DFT results

amorphous InGaZnO4 (cooled at 270 K/ps), O atom (bonded to 1 In and 3 Zn; 2.79 Å from the defect) at interstitial H (charge -1; as a hydroxyl; nearest metals Zn at 2.2 Å, Zn at 2.3 Å, In at 2.5 Å, In at 2.6 Å and In at 2.7 Å) by r2SCAN meta-GGA (remark: such values missed their lab check; a learned potential made the glass; metals trap two of the electrons, and in HSE06 such forms are almost never as stable as charge +1; includes a lasting rearrangement of the glass) → ¹⁷O NMR quadrupolar coupling parameter C_Q 2.42 MHz, asymmetry ηQ of the quadrupole coupling tensor 0.74